PBEsol ΔSCF on r2SCAN geometries predicts that As on Si's site next to interstitial O in 4H-SiC (space group P63mc) (4H polytype, charge -1, on the Si site with 4 C at 1.88 to 1.89 Å, atom: C with 3 Si at 1.84 to 1.97 Å, 1 As at 1.94 Å and 1 O at 2.35 Å, 1.9 Å from the defect) (remark: such values missed their lab check) has a core-level C 1s binding-energy shift (relative to the same site in the perfect crystal) of 0.01 eV and a core-level C 1s binding-energy shift (relative to the mean over C's sites in the perfect crystal) of -0.01 eV.
DFT (PBEsol) predicts that the band of the symmetric Si-Cl stretch of Cl bonded to Si (mixed with the skeletal bend at SiH bonded to two Cl and O; one mode per cell) at the reacting site before the step O-SiHCl2* + H2O → O-SiHCl(OH)* + HCl (earlier: SiHCl3 binds at O-H and loses Cl as HCl) on amorphous SiO$_2$ with a surface OH density of 4.1 nm⁻² (cell covering 1.5 square nanometres) (remark: not checked against measurements; one small patch, and a learned potential made the glass; less sure, as it couples to atoms that were held) has an infrared intensity (per cell, field normal to the surface) of 0.2 km/mol.
rev-vdW-DF2 gives CH$_3$O* ⟶ HCHO* + H* at the Si-terminated (011) facet of RhSi (MnP structure type, lattice constants b < a < c) a C-H distance in the transition state (breaking bond) of 1.66 Å, a magnitude of the transition state's imaginary frequency (rigid slab) of 764 cm-1, a net Bader charge on the adsorbate in the transition state of -0.78 e and a zero-point correction to the forward barrier of -0.17 eV.
r2SCAN+rVV10 gives an unsupported (100) nanosheet comprising 6 cationic layers of antipolar Pbca-HfO$_2$ ((a, b, c) = (10.0, 5.2, 5.0) Å for indexing, 2:1 F-for-O exchange on both faces, 1 O replaced per face per 26 Å² cell) (remark: not checked against measurements) a mean cation Bader charge in cation layer 1 (counted from the surface, mean of both faces) of 2.65 e, a mean cation Bader charge in cation layer 2 (counted from the surface, mean of both faces) of 2.66 e and a mean cation Bader charge in cation layer 3 (counted from the surface, mean of both faces) of 2.66 e.
r2SCAN meta-GGA gives an O atom (bonded to 1 In and 2 Ga; 3.01 Å from the defect) at an O vacancy holding one H (charge +1; as H on metal; the missing O was bonded to 1 In, 1 Ga and 2 Zn; nearest metals Ga at 1.9 Å, Zn at 2.4 Å, Zn at 2.5 Å, In at 2.8 Å and Ga at 3.3 Å) in amorphous InGaZnO$_4$ generated with a cooling rate of 270 K/ps (remark: such values missed their lab check; a learned potential made the glass) a quadrupole coupling C_Q of ¹⁷O of 5.09 MHz and a field-gradient asymmetry η of 0.57.
r2SCAN ΔSCF gives an O atom (of a hydroxyl; neighbours Zn at 1.93 Å (which has 4 O), Zn at 2.06 Å (3 O), In at 2.34 Å (6 O); H at 0.983 Å; 0.98 Å from the defect) at interstitial H (charge -1; as a hydroxyl; nearest metals Zn at 2.2 Å, Zn at 2.4 Å, Zn at 2.4 Å, In at 2.6 Å and Zn at 2.7 Å) in amorphous In-Zn oxide (In:Zn = 1:3) (remark: a learned potential made the glass; it may ionize in a larger cell; metals trap two of the electrons, and in HSE06 such forms are almost never as stable as charge +1; includes a lasting rearrangement of the glass; without the cell's charged background, about 0.2 eV higher per unit of positive charge) a core-level O 1s binding-energy shift (relative to its element's mean in the defect-free film) of 1.67 eV.
r2SCAN + spin-orbit coupling predicts that L12 AuCu$_3$ (space group Pm$\bar{3}$m, #221) (remark: not checked against measurements) has a squared Drude plasma energy of 51.6 eV².
ωB97M(2)//PBE0-D3(BJ) gives the gas-phase reaction As(OiPr)3 + NH3 → As(NH2)(OiPr)2 + iPrOH (remark: not checked against measurements; the barrier from the reactants' complex may be much higher) an activation enthalpy at 298 K (one step, from separated reactants) of 107.2 kJ/mol.
PBEsol (partly with r2SCAN force constants) + T-matrix and Boltzmann transport gives F on C's site in C (space group Fd-3m) (neutral, 1 unpaired electron, 1e20 defects/cm³) (remark: the same calculation in r2SCAN missed its lab check; leaves out scattering by the defect's spin or reorientation; from a small supercell, whose images affect the defect strongly) a mean phonon-defect scattering rate (4 THz) of 0.72 ns⁻¹, a mean phonon-defect scattering rate (6 THz) of 5.9 ns⁻¹, a mean phonon-defect scattering rate (8 THz) of 170 ns⁻¹, a mean phonon-defect scattering rate (12 THz) of 160 ns⁻¹, a mean phonon-defect scattering rate (16 THz) of 130 ns⁻¹ and a mean phonon-defect scattering rate (24 THz) of 110 ns⁻¹.
r2SCAN+rVV10 gives Ir_2 on single-layer MoS$_2$ (lowest in energy among the flat-lying isomers) a shortest Ir-Ir distance within the cluster of 2.62 Å, a shortest distance to a surface S atom of 2.17 Å, a net Bader charge on the cluster of 0.23 e, a net Hirshfeld spin moment on the cluster of 0.0 μB and an adhesion energy against the free cluster frozen in this shape (positive if bound) of 4.49 eV.
harmonic transition-state theory on r2SCAN+rVV10//rev-vdW-DF2 predicts that the reaction CCHCHCHCHC* → CHCHCHCHC* + C* on Ir(111) (remark: the same calculation in rev-vdW-DF2 missed its lab check on barriers) has a log10 of the forward rate constant in s⁻¹ (200 °C) of -8.0, a log10 of the forward rate constant in s⁻¹ (300 °C) of -4.1, a log10 of the forward rate constant in s⁻¹ (400 °C) of -1.3 and a log10 of the backward rate constant in s⁻¹ (300 °C, per site at unit coverages) of -4.5.
HSE06 on r2SCAN geometries gives an O atom (bonded to 2 In and 1 Ga; to 3 In and 1 Ga without the defect; 2.60 Å from the defect) at interstitial H (charge +1; as a hydroxyl; nearest metals Ga at 2.3 Å, In at 2.6 Å, In at 2.8 Å, In at 3.0 Å and In at 3.0 Å) in non-crystalline In-Ga oxide of metal composition In:Ga = 3:1 (remark: such values missed their lab check; a learned potential made the glass) a quadrupole coupling C_Q of ¹⁷O of 6.19 MHz.